Calculated properties

According to r²SCAN+rVV10, orthorhombic C12H13ClN2O in Pmn21 has an electrons per atom (filled shells, N 2p) of 3.5, a band centre from the valence band top (filled shells, N 2p) of -6.43 eV, an electrons per atom (filled shells, Cl 3p) of 5.7 and a band centre from the valence band top (filled shells, Cl 3p) of -0.30 eV.
According to r2SCAN, monoclinic Na2ThUN4 in P2/m has an electrons per atom (filled shells, U 5f) of 2.6, a band centre from the valence band top (filled shells, U 5f) of -1.43 eV, an electrons per atom (filled shells, N 2p) of 3.9 and a band centre from the valence band top (filled shells, N 2p) of -1.88 eV.
According to r²SCAN+U, monoclinic Li4MnSi2O7 in Cc has an electrons per atom (filled shells, Mn 3d) of 5.2, a band centre from the valence band top (filled shells, Mn 3d) of -1.88 eV, an electrons per atom (filled shells, Si 3p) of 0.9, a band centre from the valence band top (filled shells, Si 3p) of -4.77 eV, an electrons per atom (filled shells, O 2p) of 5.3 and a band centre from the valence band top (filled shells, O 2p) of -3.19 eV.
At the r2SCAN level, tetragonal ZrPd7As2 in I4/mmm shows an electrons per atom (filled shells, Zr 4d) of 2.7, a band centre from the Fermi level (filled shells, Zr 4d) of -3.52 eV, an electrons per atom (filled shells, Pd 4d) of 9.2, a band centre from the Fermi level (filled shells, Pd 4d) of -3.57 eV, an electrons per atom (filled shells, As 4s) of 1.6 and a band centre from the Fermi level (filled shells, As 4s) of -12.24 eV.
According to r²SCAN+U+rVV10, cubic Li4MoBr6F in F-43m has an electrons per atom (filled shells, Mo 4d) of 4.4, a band centre from the valence band top (filled shells, Mo 4d) of -2.39 eV, an electrons per atom (filled shells, Br 4p) of 5.5, a band centre from the valence band top (filled shells, Br 4p) of -1.76 eV, an electrons per atom (filled shells, F 2p) of 5.9 and a band centre from the valence band top (filled shells, F 2p) of -4.75 eV.
At the r2SCAN level, orthorhombic TbCo2In in Pmma shows an electrons per atom (filled shells, In 5p) of 2.4 and a band centre from the Fermi level (filled shells, In 5p) of -2.71 eV.
At the r²SCAN+U level, RbNaUCl6 in P-31c shows an electrons per atom (filled shells, Rb 4p) of 6.0, a band centre from the valence band top (filled shells, Rb 4p) of -9.58 eV, an electrons per atom (filled shells, U 6d) of 2.1, an electrons per atom (filled shells, U 5f) of 2.7, a band centre from the valence band top (filled shells, U 5f) of -0.76 eV and an electrons per atom (filled shells, Cl 3p) of 5.4.
According to r2SCAN, CaHf7O15 in P1 has an electrons per atom (filled shells, Hf 5d) of 1.7, a band centre from the valence band top (filled shells, Hf 5d) of -3.41 eV, an electrons per atom (filled shells, O 2p) of 5.0 and a band centre from the valence band top (filled shells, O 2p) of -2.35 eV.